Simulation summary

[optB88-vdW] S2 Se2 Sn1 Zr1, free-standing 2D crystal, uniaxially strained by +2% along a shortest lattice vector, transverse dimensions unchanged (remark: doubtful: the cells may differ in a second way, such as a distortion that only some of them made, so their differences needn't come from the stated change): uniaxial stress, positive in tension = 1.039 N/m